Ga2Ru3V (P4/mmm)
functional: r2SCAN meta-GGA
magnetic moment: 0.00 μB/atom

FeLiRb2Cl6 (Fm-3m)
functional: r2SCAN+U
magnetic moment: 0.00 μB/atom

Ni15Al4Sn (P4/mmm)
functional: r2SCAN meta-GGA
magnetic moment: 0.19 μB/atom

CeAsP4 (P2_1/m)
functional: r2SCAN meta-GGA
magnetic moment: 0.17 μB/atom

In4CoY (Cmcm)
functional: r2SCAN meta-GGA
magnetic moment: 0.00 μB/atom

TiZr4Hf2 (C2/m)
functional: r2SCAN meta-GGA
magnetic moment: 0.00 μB/atom

Ir2FeTi3 (P4/mmm)
functional: r2SCAN meta-GGA
magnetic moment: 0.00 μB/atom

UCuTlSe4 (P2_1/m)
functional: r2SCAN+rVV10
magnetic moment: 0.00 μB/atom

FeLi4Po3O12 (P2)
functional: r2SCAN meta-GGA
magnetic moment: 0.00 μB/atom

PtFeLa2O6 (P-1)
functional: r2SCAN+U
magnetic moment: 0.00 μB/atom

Cu5Pd6Co (Immm)
functional: r2SCAN meta-GGA
magnetic moment: 0.24 μB/atom

MoSc3K3O8 (C2/m)
functional: r2SCAN+U
magnetic moment: 0.00 μB/atom